DFT results

[mBJ] PbGeTeO6 (space group P-6c2): electron effective mass = 0.50 m_0
[rev-vdW-DF2] C10H4Cl5NO2S (space group P-1), -3% uniaxial strain along [001]: electron effective mass = 4.10 m_0